First-principles data

DFT-PBE predicts that the (001) surface of rock-salt ScN (space group Fm-3m) (6.8 Å film) has a mean NN distance of 2.204 angstrom, a separation of the film's two opposite outermost atomic planes of 4.426 angstrom and a shortest interatomic distance of 2.194 angstrom. SevenNet-0 (machine-learned potential) gives the point defect H_i⁰ in hexagonal zirconium mononitride (space group P6_3/mmc) (Zr-rich case, periodic cell with 36 atoms) a ΔE_f of 0.62 eV. PBE+D2 predicts that the point defect Ge_Si⁰ (site 2 of 2) in tetragonal ordered Ge0.5Si2.5N4 (space group I-4) (28-atom host supercell, chemical potentials taken from the elemental phases) (remark: doubtful: it includes the strain energy of another functional's geometry) has a ΔE_f of 2.38 eV. PBE+D3(BJ) predicts that a sheet of monoclinic InSe (space group C2/m) (3 layers) has a mean NN distance of 2.690 angstrom, a geometric thickness (center to center of the outermost atoms) of 12.18 angstrom and an average spacing between adjacent layers of 4.462 angstrom. AM05 gives rhombohedral GaO3Ti (space group R3c) a magnetization M of 0.20 μ_B/atom. PET-OMAD-S (machine-learned potential) gives monoclinic AlGa2Sb3 (space group Cm) a mean atomic volume of 28.7 A^3/atom. WC gives monoclinic ordered Mg0.8Zn0.2O (space group C2/m) a hole eff. mass (directional harmonic avg.) of 1.216 m_0. DFT-PBE predicts that CuPt-ordered In0.5Ga0.5Sb (remark: doubtful: it includes the strain energy of another functional's geometry) has an E_form of -0.11 eV/atom.